First-principles data

Within PET-MAD-S 1.6 (machine-learned potential), BaAsF (Cmcm) (+2% equibiaxial strain in (001), other strain components zero) is found to have a lowest optical phonon at the zone centre (negative if imaginary) of 63.69 cm⁻¹.